Calculated properties

At the PET-OMat-S (machine-learned potential) level, monoclinic ordered Y2Al0.5Ga0.5N3 (space group C2/m) shows a volume per atom of 13 Å³ per atom. According to DFT-LDA, monoclinic ZrHf2C (space group C2/m) (remark: doubtful: it includes the strain energy of another functional's geometry) has an excess enthalpy over a mechanical mixture of Immm Zr3C and Immm Hf3C of 7.875 meV per atom.